DFT results

r²SCAN+rVV10 run on amorphous SiO2 slab bearing 4.1 OH per square nanometer of surface, loss peak (mostly the O-H stretch of OH bonded to Si) in the infrared difference spectrum (after less before, reacting groups only, field normal to the surface, 20 cm-1 line width) of the step O-H* + Hf(NEtMe)4 → O-Hf(NEtMe)3* + HNEtMe, 1.5 nm² cell (remark: such values missed their lab check in r2SCAN+rVV10; one small patch, and a learned potential made the glass; the product may have lower forms) finished: harmonic frequency ω = 3861 cm^-1
r²SCAN+rVV10 run on parallel bilayer of boron phosphide on WS2 in AbA Ca stacking, sites lettered from the bottom, anions in capitals, strained to a common lattice (remark: not checked against measurements) finished: valence band edge E_v(K) relative to the vacuum above the top surface = -5.304 eV, share of the VBM partial charge density in layer 1 from the bottom = 7 %, share of the VBM partial charge density in layer 2 from the bottom = 93 %, E_CBM(K) − E_vac (top side) = -4.196 eV, CBM weight on layer 1 from the bottom = 4 %, CBM weight on layer 2 from the bottom = 96 %
rev-vdW-DF2 on r²SCAN+rVV10 geometries run on one Mo atom on free-standing monolayer 1H-MoS2 with a vacancy of one Mo and all its six S neighbours (remark: the same calculation in r2SCAN+rVV10 missed its lab check; the empty opening is metastable) finished: adsorption energy at the most stable site, relative to the isolated atom (positive = bound) = 7.51 eV, relative energy of the permeation transition state (reference: isolated atom) = -6.81 eV, energy at the most stable site relative to an adatom on the pristine sheet = -5.80 eV, energy relative to an adatom on the pristine sheet at the transition state for passing through = -5.10 eV
unimolecular rate theory on PBE0-D3(BJ) run on gaseous SiF(CH3)3, 10 Pa in 100 Pa of N2 (remark: the same calculation in ωB97M-V missed its lab check on main-group rates; faster routes may be missing) finished: log10 of the total rate of unimolecular breakdown in one step, in s⁻¹, at 100 °C = -32.8, log10 of the total rate of unimolecular breakdown in one step, in s⁻¹, at 200 °C = -22.7, log10 of the total rate of unimolecular breakdown in one step, in s⁻¹, at 300 °C = -15.9, log10 of the total rate of unimolecular breakdown in one step, in s⁻¹, at 400 °C = -10.8, onset temperature of one-step unimolecular decomposition, criterion k_tot = 0.01 s⁻¹ = 685 °C
ωB97M-V/SMD//B3LYP-D4 run on Si-Ge bond oxidation in an aqueous medium with H2O2 as the oxidizing agent (SiGe represented by a Si(GeH3)3-GeH3 cluster), 3 further explicit waters, etchant at 1 mol/L, multistep oxidation (remark: this method missed its lab check; the change with temperature is unreliable; ωB97M-V's barriers for Ge and SiGe are far above those from measured etch rates) finished: effective activation Gibbs energy at 80 °C (maximum rise above the lowest preceding minimum, reactants included) = 145.7 kJ/mol, log10 of the per-bond transition state theory rate in s⁻¹ at 80 °C in 1 M etchant = -8.7
ωB97X-D3(BJ) run on gaseous TiMeCl3⁻, doublet, anion of: trichloro(methyl)titanium finished: Hirshfeld charge on Ti = 0.28 e, total Hirshfeld charge of the methyl group = -0.27 e, Hirshfeld charge q(Cl) per atom = -0.34 e, Hirshfeld spin population ρ_spin(Ti) = 0.91, Hirshfeld spin population of the methyl group = 0.01, Hirshfeld spin population on each Cl atom = 0.03
r²SCAN+rVV10 run on bare m-HfO2(001) in a rearranged geometry after 1:2 exchange of oxygen for fluorine at 8.5 O sites/nm², 1.05 nm² cell (remark: a rebuilt layer, which a real surface needn't reach) finished: ΔE_vac vs. the unmodified surface (referenced to the potential deep in the slab) = 1.28 eV
r²SCAN+rVV10 run on one Rh atom on a suspended 1H-MoS2 monolayer having a single upper-face S vacancy, with 4% biaxial tensile strain, where it lands from below (remark: this method missed its lab check) finished: h above the central plane of the sheet = -2.11 Å
DD-r²SCAN run on aluminum nitride, pair made of Y on the Al site and an Al vacancy, net spin 1 μB at charge -2 and 0 μB at charge -3, in a metastable form at charge -2 finished: (2-/3-) defect level above the top of the valence band = 3.20 eV, (2-/3-) defect level below the bottom of the conduction band = 3.44 eV
r²SCAN+rVV10//rev-vdW-DF2 run on the reaction Ti(NH3)Br3* → Ti(NH3)Br2* + Br* on N/Ti-terminated TiN(100) (remark: this method puts whole depositions too far uphill) finished: ΔE of reaction with adsorbates at infinite separation = 0.76 eV
LAK + Boltzmann transport with a constant mean free path run on cubic Bi4Pt3La3 in I-43d, r2SCAN structure (remark: the same calculation in r2SCAN missed its lab check; without dispersion, so weakly bound layers or chains may lie too far apart) finished: ordinary Hall effect (OHE) coefficient at 295 K (weak field, negative for electrons) = -2.91 ×10⁻¹⁰ m³/C
ωB97M-V/C-PCM//B3LYP-D4 run on H3PO4-assisted Si-O hydrolysis step in aqueous etching of SiO2 (modeled by the Si(OSiH3)2(OH)-OSiH3 cluster), 3 further explicit waters, etchant at 1 mol/L, associative path (remark: this method missed its lab check) finished: ΔG(separated reactants → reactant complex) at 25 °C = 41.9 kJ/mol, free energy of the Si–O bond-forming transition state TS1 relative to the isolated reactants at 25 °C = 58.2 kJ/mol, free energy ΔG of the reaction intermediate referenced to infinitely separated reactants (adduct, 25 °C) = 58.2 kJ/mol, ΔG(separated reactants → TS2) for Si–O bond cleavage with 2 transfers of H at 25 °C = 68.7 kJ/mol, ΔG(separated reactants → product complex) at 25 °C = 28.9 kJ/mol
r²SCAN+rVV10 run on ZrCl4 adsorbed on β-Si3N4(0001) with 6.0 NH2 and 6.0 NH per nm², coverage 0.67 per nm², intact finished: deformation energy of the substrate = 0.46 eV, energy cost of distorting the adsorbate from its free geometry to its adsorbed geometry = 0.53 eV, adsorbate-slab interaction energy, excluding deformation energies = -2.31 eV, E_ads,nl (nonlocal dispersion part of the adsorption energy) = -0.40 eV, ΔZPE_ads = 0.02 eV, maximum harmonic frequency of the adsorbate = 388 cm^-1
harmonic transition-state theory on r²SCAN+rVV10//rev-vdW-DF2 run on elementary step CH3C(O)2CC(CH2)O* + * → CH3C(O)O* + CH2C(C)O* on Mo(111) (remark: the same calculation in rev-vdW-DF2 missed its lab check on barriers) finished: 200 °C forward rate constant, log10(k/s⁻¹) = 7.7, 300 °C forward rate constant, log10(k/s⁻¹) = 8.8, 400 °C forward rate constant, log10(k/s⁻¹) = 9.5, log10 k_b (s⁻¹ per site, unit coverages) at 300 °C = 1.3
PBEsol + defect scattering theory run on RhAl in Pm-3m, interstitial F (remark: not checked against measurements) finished: residual resistivity increase per at.% of defects, dilute limit = 7.67 μΩ cm per at.%
RPBE//r²SCAN+rVV10 run on clean InP(110) surface, reaction SiH4(g) → SiH3* + H* (dissociative adsorption; SiH3 goes to the P atom and H to the In atom) at two top atoms that surface each other across a trough (bare In and bare P), 1.47 nm² cell (remark: not checked against measurements) finished: energy change on reactant adsorption (adsorbed minus separated) = 0.10 eV, reaction energy ΔE_r with respect to the isolated reactants = 0.25 eV
r²SCAN + T-matrix and Boltzmann transport run on germanium, Ti at a substitutional site, neutral (remark: this method missed its lab check) finished: k_L (300 K, defect conc. 1e17 cm⁻³) = 60.3 W m⁻¹ K⁻¹, κ_L at 300 K with 1 × 10¹⁸ defects/cm³ = 59.4 W m⁻¹ K⁻¹, lattice thermal conductivity at 300 K for a defect concentration of 1 × 10¹⁹ cm⁻³ = 53.3 W m⁻¹ K⁻¹, κ_ph (T = 300 K, N_def = 1 × 10²⁰ cm⁻³) = 34.6 W m⁻¹ K⁻¹, lattice part of the thermal conductivity at 300 K with 1 × 10²¹ defects per cm³ = 14.2 W m⁻¹ K⁻¹
ωB97M-V/SMD//B3LYP-D4 run on intermediate in the aqueous cleavage of the Al-N bond of [Al(OH)3-NH2]⁻ (a cluster model of AlN in an alkali) by HF with H3O⁺, 3 further explicit waters, etchant at 1 mol/L, its parts already together, a path on which the metal first binds the new group; at this point: with the bond whole and a new group other than water on the metal finished: WBI(Al–N_leaving) = 0.34, partial charge on the central Al from IAO population analysis = 1.51 e, IAO charge on the leaving N = -0.80 e, Wiberg bond index (WBI) for the new Al-F bond = 0.51
ωB97M(2)//PBE0-D3(BJ) run on gas-phase reaction Hf(SiMe3)Cl3 → HfCl3 + SiMe3 (remark: not checked against measurements) finished: bond dissociation enthalpy at 298 K = 259.4 kJ/mol
r²SCAN run on amorphous-phase InGaZnO4, O atom (bonded to 2 In and 1 Ga; 2.83 Å from the defect) at an O vacancy holding one H (charge -1; as H on metal; the missing O was bonded to 3 In and 1 Zn; nearest metals Zn at 1.6 Å, In at 1.9 Å, In at 2.4 Å, In at 2.4 Å and Ga at 3.5 Å) (remark: not checked against measurements; a learned potential made the glass; metals trap two of the electrons, and in HSE06 such forms are almost never as stable as charge +1; without the cell's charged background, about 0.2 eV higher per unit of positive charge; with the core hole its sign may differ) finished: initial-state O 1s core-level shift (CLS) from the mean O binding energy in the defect-free film = -0.04 eV, ΔE_B(O 1s, initial state) with respect to the same site in the defect-free cell = 0.07 eV
CCSD(T)//ωB97X-D3(BJ) run on gas-phase ligand exchange between Ga(CH3)3 and SiH2Cl2 to form GaH(CH3)2 and SiHCl2CH3 (remark: not checked against measurements) finished: reaction enthalpy ΔH_r (298 K) = -21.3 kJ/mol
ωB97M-V/SMD//B3LYP-D4 with 12 explicit outer waters and a learned potential's vibrations run on the aqueous conversion of [Zn(C2H3O2)(OH)(H2O)3] (trigonal bipyramidal, singlet, ligand bound by 1 carboxyl O) to [Zn(C2H3O2)(OH)(H2O)2] (tetrahedral, singlet, ligand bound by 1 carboxyl O), balanced by liquid water; ligand, in any protonation state: acetate (remark: not checked against measurements; unsure by about 10 kJ/mol) finished: standard Gibbs free energy change at 25 °C = 13.0 kJ/mol
r²SCAN run on amorphous phase of In-Ga-Zn-O with 5:1:3 cation stoichiometry, O atom (bonded to 2 In and 1 Zn; 2.81 Å from the defect) at interstitial H (charge +1; as a hydroxyl; nearest metals Zn at 2.4 Å, In at 2.7 Å, In at 2.9 Å, In at 2.9 Å and In at 2.9 Å) (remark: such values missed their lab check; a learned potential made the glass; includes a lasting rearrangement of the glass) finished: ¹⁷O NMR quadrupolar coupling parameter C_Q = 3.58 MHz, electric field gradient asymmetry parameter = 0.73
PBEsol run on boron at the coincidence-lattice interface of iridium (111) with the nitrogen-terminated (111) face of TiN, one solute atom per 1.02 nm², matched at 16:13 surface cells, rotated by 13.9°, TiN strained by 0.8% and 0.8% (remark: the same calculation in r2SCAN missed its lab check; an idealized interface, with no sites tried inside the TiN) finished: solute-induced change in the work of separation per solute atom in the Rice-Wang model, solute on the Ir side after fracture (negative = embrittling) = -0.35 eV
r²SCAN run on a-GaZnO (Ga:Zn = 5:1), Ga atom (neighbours O at 1.85, 1.91 and 1.92 Å; nearest metal Zn at 2.86 Å; 1.73 Å from the defect) with the most spin in its sphere at an O vacancy holding two H (charge +1; as H2; the missing O was bonded to 3 Ga; nearest metals Ga at 1.7 Å, Ga at 2.6 Å, Ga at 2.8 Å, Ga at 2.9 Å and Ga at 3.4 Å) (remark: a learned potential made the glass; this form is never the stable one in HSE06) finished: s-projected atomic spin population (PAW sphere) = 0.205 electrons, p-electron spin moment of the atom within its PAW sphere = 0.139 electrons, l = 2 spin population in the atom's PAW augmentation sphere = -0.003 electrons
scalar-relativistic CCSD(T) run on free pair of neutral chromium and germanium atoms, lowest electronic state found, relative to the separate atoms (remark: not checked against measurements) finished: interaction energy ΔE_int at 0.25 Å = 8211.3 eV, interaction energy ΔE_int at 0.3 Å = 5332.0 eV, interaction energy ΔE_int at 0.35 Å = 3666.6 eV, interaction energy ΔE_int at 0.4 Å = 2557.9 eV, interaction energy ΔE_int at 0.45 Å = 1765.8 eV, interaction energy ΔE_int at 0.5 Å = 1250.1 eV
r²SCAN + defect scattering theory run on tetragonal copper dialuminide in I4/mcm, Ti on the Cu site (remark: not checked against measurements) finished: Δρ_0,avg/c in the dilute limit = 14.8 μΩ cm per at.%, Δρ_0,a/c in the dilute limit = 15.3 μΩ cm per at.%, c-axis residual resistivity per atomic percent in the dilute limit = 14.0 μΩ cm per at.%
r²SCAN+rVV10 run on indium-doped HfO2, monoclinic P21/c polymorph, 6.25% cation-site substitution, 1.56% of O sites vacant as compensation, clamped to the polar phase's (111) plane at 0% biaxial strain, in its own lowest orientation, one quasi-random Hf30In2O63 cell (remark: not checked against measurements; the monoclinic phase is strongly distorted) finished: shortest edge length of the pseudo-cubic unit cell = 5.053 Å, b_pc (a_pc ≤ b_pc ≤ c_pc) = 5.166 Å, longest pseudocubic lattice parameter = 5.389 Å
r²SCAN run on gallium nitride, Sn interstitial defect, in the lowest form on its migration path (remark: a rival form or path lies close; not checked against measurements) finished: ΔV_rel (q = +2, E_F = E_V) = 27.2 Å^3, defect relaxation volume in charge state +2 at E_F = E_CBM = 38.6 Å^3
LAK on r²SCAN geometries run on In-substituted SiGe (F-43m, 3.12% In occupancy on the Si site, 7.3×10²⁰ cm⁻³), ordered alloy, periodic array of neutral dopants, at the undoped r2SCAN lattice, no spin-orbit coupling (remark: the same calculation in HSE06 missed its lab check) finished: hole conductivity effective mass = 0.347 m₀, unscreened Drude plasma energy = 1.71 eV
HSE06 on r²SCAN geometries run on amorphous In-Zn oxide (In:Zn = 1:1), H atom (of a hydroxyl; nearest O at 1.024 and 1.47 Å; its O has Zn at 1.97 Å (which has 4 O), Zn at 2.06 Å (4 O), Zn at 2.46 Å (5 O)) at interstitial H (charge +1; as a hydroxyl; nearest metals Zn at 2.2 Å, Zn at 2.3 Å, In at 2.4 Å, Zn at 2.8 Å and In at 2.9 Å) (remark: such values missed their lab check, which had only other elements; a learned potential made the glass) finished: ²H quadrupolar coupling constant (C_Q) = 0.139 MHz, electric field gradient asymmetry parameter = 0.05
transition-state theory on rev-vdW-DF2//r²SCAN+rVV10 run on hydroxylated m-ZrO2(-111) slab carrying 4.5 bridging OH per nm², reaction O-H* + HfCl4 → O-HfCl3* + HCl at a full inhibitor layer of aniline (bound by aniline + OH* → C6H6N* + H2O; 2.3 per nm²), less one molecule per cell,, 1.33 nm² cell, gas at 10 Pa (remark: not checked against measurements; from a constrained structure, not a true saddle; the separated products may be too high; the true top may be higher; with estimated vibrations) finished: log10(net TOF / s⁻¹) at 150 °C, without competing reactions = 3.4, log10(net TOF / s⁻¹) at 250 °C, without competing reactions = 4.1, log10(net TOF / s⁻¹) at 350 °C, without competing reactions = 4.1